Compound, Case, Functional, Remark, Result
gaseous GeMe3(OH), name: hydroxytrimethylgermane, G0W0@ωB97X-D3(BJ)//ωB97X-D3(BJ), not checked against measurements, "binding energy of occupied level 10 (counted from the highest, with levels of like energy grouped) 22.2 eV; binding energy of occupied level 11 (counted from the highest, with levels of like energy grouped) 23.1 eV; binding energy of occupied level 12 (counted from the highest, with levels of like energy grouped) 30.1 eV"
gaseous Si2H5Cl, name: chlorodisilane, G0W0@ωB97X-D3(BJ)//ωB97X-D3(BJ), not checked against measurements, "binding energy of occupied level 10 (counted from the highest, with levels of like energy grouped) 25.3 eV"
gaseous CpH, name: cyclopentadiene, G0W0@ωB97X-D3(BJ)//ωB97X-D3(BJ), not checked against measurements, "binding energy of occupied level 10 (counted from the highest, with levels of like energy grouped) 22.6 eV; binding energy of occupied level 11 (counted from the highest, with levels of like energy grouped) 22.7 eV; binding energy of occupied level 12 (counted from the highest, with levels of like energy grouped) 26.7 eV"